We ran DD-PBE0 on HSE06 geometries on a pair made of a Mg substitutional on Al and an O substitutional on N (MgAl–ON) in wurtzite AlN in No. 186 (charge +1, spin 1/2, about Cs symmetry, nucleus: Al with 4 N at 1.89 Å, 2.89 Å from the atom with the most spin) (remark: rough, as it's sensitive to the k-mesh; the isotropic part lacks core polarization) and found that its a_iso(²⁷Al) is 8.27 MHz and its b(²⁷Al) = (A∥ − A_iso)/2 is 0.44 MHz.